Calculated properties

## orthorhombic TiSi2 (space group Fddd, no. 70), 0.2 at.% Si-rich, lattice parameters ordered a < b < c
PBEsol + transition-state theory with r2SCAN vibrations results
remark: the same calculation in r2SCAN missed its lab check on diffusion in compounds; leaves out a mechanism that could be faster; a lower path may exist
Ea of Ti net-transport diffusivity (not tracer) at 300 °C, ∥ c: 4.48 eV
log₁₀ of the c-axis Ti diffusivity for net mass transport (not the tracer diffusivity) in cm²/s at 100 °C: -62.5
log₁₀ of the c-axis Ti diffusivity for net mass transport (not the tracer diffusivity) in cm²/s at 300 °C: -41.4
log₁₀ of the c-axis Ti diffusivity for net mass transport (not the tracer diffusivity) in cm²/s at 400 °C: -35.6

## orthorhombic Al2Ti (space group Cmmm, no. 65), Al content 0.2 at.% above stoichiometry, b axis longer than a
RPBE + transition-state theory with r2SCAN vibrations results
remark: the same calculation in r2SCAN missed its lab check on diffusion in compounds; a lower path may exist
local Arrhenius slope at 300 °C, as an activation energy, of the net-transport (not tracer) diffusivity of Ti in the a direction: 2.61 eV
lg D of Ti parallel to a at 100 °C, mass-transport diffusivity rather than tracer diffusivity, D in cm² s⁻¹: -38.3
lg D of Ti parallel to a at 300 °C, mass-transport diffusivity rather than tracer diffusivity, D in cm² s⁻¹: -26.2
lg D of Ti parallel to a at 400 °C, mass-transport diffusivity rather than tracer diffusivity, D in cm² s⁻¹: -22.8

## tetragonal Al3Ti (space group I4/mmm, no. 139), Al-rich by 0.2 at.%, D0_22 phase
r2SCAN + transition-state theory with r2SCAN vibrations results
remark: this method missed its lab check on diffusion in compounds; a lower path may exist
Ea of Ti net-transport diffusivity (not tracer) at 300 °C, ∥ c: 4.82 eV
log₁₀ of the c-axis Ti diffusivity for net mass transport (not the tracer diffusivity) in cm²/s at 100 °C: -66.4
log₁₀ of the c-axis Ti diffusivity for net mass transport (not the tracer diffusivity) in cm²/s at 300 °C: -43.8
log₁₀ of the c-axis Ti diffusivity for net mass transport (not the tracer diffusivity) in cm²/s at 400 °C: -37.5
pre-exponential factor of the net-transport (non-tracer) diffusion coefficient of Ti along the c axis: 0.03 cm²/s
activation volume of the non-tracer, net-transport diffusivity of Ti in the [001] direction: 1.21 atomic volumes